First-principles data

## ordered PbS0.5Te0.5(11-20) (space group R3m, #160), 12.8 Å slab
r²SCAN+rVV10+SOC results
ionization energy: 4.83 eV

## FrAuI2Cl (space group I4/mmm), (100) surface, 16.2 Å film
HISS results
ionization energy: 6.80 eV